Computed values

Ge(111) with a monolayer of H (one on each outermost Ge atom), etch step (*Ge)SiBr3 → *GeBr + SiBr2(g) (SiBr2 leaving), 1.25 nm² cell
functional: rev-vdW-DF2//r2SCAN+rVV10
remark: r2SCAN+rVV10 missed its lab check on desorption
reaction energy to separated products: 1.77 eV
energy required to desorb the volatile reaction product: 0.53 eV